Calculated properties

formula; space group; method; result
orthorhombic BaLa3Cr3TiO12; Pmmm, #47; r2SCAN+U; "Ba-site V_zz -3.33 ×10²¹ V/m²; quadrupole asymmetry parameter for barium 0.45; magnitude of the Ba quadrupole coupling constant 19.0 MHz; highest-frequency Ba NQR line 9.83 MHz; Ti-site V_zz -1.54 ×10²¹ V/m²; quadrupole asymmetry parameter for titanium 0.41"
rhombohedral Ta4WC5; R-3m, #166; r2SCAN; "shortest W–C bond length 2.20 Å; shortest Ta–C bond length 2.22 Å"
orthorhombic Y4CN; Imma, #74; r2SCAN; "reflectance dip wavelength 420 nm; dip reflectivity R_dip 22 %"
trigonal CaRhRuO6; P-31c, #163; r2SCAN; average volume per atom 12.6 Å³ per atom
hexagonal ErCo6Ge6; P6/mmm, #191; r2SCAN; volumetric mass density 9.24 g/cm3
trigonal PtSbSe; P3m1, #156; r2SCAN; computed energy gap including spin-orbit interaction 0.00 eV
orthorhombic FeRh2Pt; Pmm2, #25; r2SCAN; "ρλ along the worst axis 10.4 ×10⁻¹⁶ Ω m²; spin polarisation of the current 1 %"
K3Sc2VSe6; C2/m; r2SCAN+rVV10; "shortest V–Se bond length 2.63 Å; shortest Sc–Se bond length 2.72 Å; shortest K–Se bond length 3.20 Å"